DFT results

NbBiO5 (Cc)
functional: optB88-vdW
remark: doubtful: it includes the strain energy of another functional's geometry
enthalpy of formation: -1.9 eV per atom

ZnPb4Se4S4 (R3m)
functional: PET-OMAD-S (machine-learned potential)
enthalpy of formation: -0.2 eV per atom